Calculated properties

Formula & System & Functional & Remark & Result \\
\hline
dissociation of adsorbed RuH2(PF3)4 into adsorbed RuH2(PF3)3 and PF3 on the Al-terminated RuAl(100) surface precovered with 14.9 aluminum atoms per nm² & supercell area of 1.61 nm² & harmonic transition-state theory on rev-vdW-DF2 & this method missed its lab check on clean surfaces' barriers; the layer is metastable; may be too fast, as any rise to the separated fragments isn't counted & log10 of the forward rate constant in s⁻¹ (200 °C) 7.2; log10 of the forward rate constant in s⁻¹ (300 °C) 8.3; log10 of the forward rate constant in s⁻¹ (400 °C) 9.1; log10 of the reaction probability per collision from the gas (300 °C) -4.4 \\
CH3C(C)(O)O(a) → CH3C(O)O(a) + C(a) on the iridium (100) surface & - & harmonic transition-state theory on RPBE//rev-vdW-DF2 & - & log10 of the forward rate constant in s⁻¹ (200 °C) 9.8; log10 of the forward rate constant in s⁻¹ (300 °C) 10.5; log10 of the forward rate constant in s⁻¹ (400 °C) 10.9; log10 of the backward rate constant in s⁻¹ (300 °C, per site at unit coverages) -5.7 \\
the reaction AlI3* → AlI2* + I* on Al-terminated Ni2Al3(10-11) & - & harmonic transition-state theory on RPBE//rev-vdW-DF2 & it probably has a faster way to split & log10 of the forward rate constant in s⁻¹ (200 °C) 10.1; log10 of the forward rate constant in s⁻¹ (300 °C) 10.6; log10 of the forward rate constant in s⁻¹ (400 °C) 10.9; log10 of the backward rate constant in s⁻¹ (300 °C, per site at unit coverages) 8.2; log10 of the reaction probability per collision from the gas (300 °C) 0.0 \\
dissociation of adsorbed SiHSi into adsorbed SiH and Si on Rh(100) & - & harmonic transition-state theory on optB88-vdW//rev-vdW-DF2 & the same calculation in rev-vdW-DF2 missed its lab check on barriers; an adsorbate has partly split & log10 of the forward rate constant in s⁻¹ (200 °C) 2.8; log10 of the forward rate constant in s⁻¹ (300 °C) 4.6; log10 of the forward rate constant in s⁻¹ (400 °C) 5.8 \\
bond-breaking step (CH3)2NNH2* → CH3N(CH2)NH2* + H* on fluorine-precovered ruthenium (0001), 11.8 F nm⁻² & supercell area of 1.02 nm² & harmonic transition-state theory on rev-vdW-DF2 & this method missed its lab check on clean surfaces' barriers; the barrier may be too high, as the path starts above the reactants' lowest state; may be too fast, as any rise to the separated fragments isn't counted & log10 of the forward rate constant in s⁻¹ (200 °C) 3.9; log10 of the forward rate constant in s⁻¹ (300 °C) 5.3; log10 of the forward rate constant in s⁻¹ (400 °C) 6.2 \\
the reaction SiCl2F* → SiCl2* + F* on Co/Si-terminated CoSi2(110) & - & harmonic transition-state theory on rev-vdW-DF2 & this method missed its lab check on barriers & log10 of the forward rate constant in s⁻¹ (200 °C) 7.8; log10 of the forward rate constant in s⁻¹ (300 °C) 8.6; log10 of the forward rate constant in s⁻¹ (400 °C) 9.2; log10 of the backward rate constant in s⁻¹ (300 °C, per site at unit coverages) 10.9 \\
reaction Sc(MeCp)3* → Sc(MeCp)2* + (MeCp)* on Al/Sc-terminated Al3Sc(111) precovered with 6.9 H per nm² & supercell area of 2.03 nm² & harmonic transition-state theory on rev-vdW-DF2 & this method missed its lab check on clean surfaces' barriers; the surface itself rearranges; the barrier may be too high, as the path starts above the reactants' lowest state; the search may have missed a lower arrangement of the layer; no saddle was found on the path; may be too fast, as any rise to the separated fragments isn't counted & log10 of the forward rate constant in s⁻¹ (200 °C) 8.0; log10 of the forward rate constant in s⁻¹ (300 °C) 9.0; log10 of the forward rate constant in s⁻¹ (400 °C) 9.7 \\
surface reaction Si3H8_ad → SiH3SiHSiH3_ad + H_ad on Si-terminated MoSi2(112) (tetragonal phase) in the presence of 14.5 coadsorbed F per nm² & supercell area of 1.24 nm² & harmonic transition-state theory on optB88-vdW//rev-vdW-DF2 & the same calculation in rev-vdW-DF2 missed its lab check on clean surfaces' barriers; the surface itself rearranges; the layer rearranges into a lower form than its reference; the layer has a lower arrangement that the search missed; counts from the reactant's rearranged layer; may include a further rebuilding of the surface & log10 of the forward rate constant in s⁻¹ (200 °C) -1.4; log10 of the forward rate constant in s⁻¹ (300 °C) 0.9; log10 of the forward rate constant in s⁻¹ (400 °C) 2.6 \\
the reaction AlCl4* → AlCl3* + Cl* on Al/Cu-terminated η2-CuAl(001) (axes b < c < a) & - & harmonic transition-state theory on optB88-vdW//rev-vdW-DF2 & the same calculation in rev-vdW-DF2 missed its lab check on barriers & log10 of the forward rate constant in s⁻¹ (200 °C) 12.5; log10 of the forward rate constant in s⁻¹ (300 °C) 12.5; log10 of the forward rate constant in s⁻¹ (400 °C) 12.6; log10 of the backward rate constant in s⁻¹ (300 °C, per site at unit coverages) 8.9 \\
the reaction H2O* + O* → 2 OH* on Ru/Si-terminated CsCl-type RuSi(110) precovered with 14.4 Si per nm² & 0.97 nm² cell & harmonic transition-state theory on rev-vdW-DF2 & this method missed its lab check on clean surfaces' barriers; the surface itself rearranges & log10 of the forward rate constant in s⁻¹ (200 °C, per site at unit coverages) 6.5; log10 of the forward rate constant in s⁻¹ (300 °C, per site at unit coverages) 7.0; log10 of the forward rate constant in s⁻¹ (400 °C, per site at unit coverages) 7.3 \\
the reaction N2H4* → NH2NH* + H* on Mo(321) precovered with 2.7 CH2CHCH2 per nm² & 1.11 nm² cell & harmonic transition-state theory on r2SCAN+rVV10//rev-vdW-DF2 & the same calculation in rev-vdW-DF2 missed its lab check on clean surfaces' barriers; the layer rearranges into a higher form than its reference, and a lower one may exist & log10 of the forward rate constant in s⁻¹ (200 °C) 9.6; log10 of the forward rate constant in s⁻¹ (300 °C) 10.1; log10 of the forward rate constant in s⁻¹ (400 °C) 10.5 \\
reaction Al(C2H5)* + H* → Al* + C2H6* on Al/Cu-terminated θ-CuAl2(101) & - & harmonic transition-state theory on optB88-vdW//rev-vdW-DF2 & the same calculation in rev-vdW-DF2 missed its lab check on barriers & log10 of the forward rate constant in s⁻¹ (200 °C, per site at unit coverages) -3.5; log10 of the forward rate constant in s⁻¹ (300 °C, per site at unit coverages) -0.7; log10 of the forward rate constant in s⁻¹ (400 °C, per site at unit coverages) 1.3; log10 of the backward rate constant in s⁻¹ (300 °C, per site at unit coverages) -2.2 \\